bromellite (BeO), interstitial H atom, charge +1, atom: Be with 4 O at 1.59 to 1.72 Å and 3 Be at 2.16 Å, 1.8 Å from the defect; PBEsol ΔSCF on r2SCAN geometries (remark: such values missed their lab check, which had only other elements); change in beryllium 1s binding energy from its perfect-crystal value 1.10 eV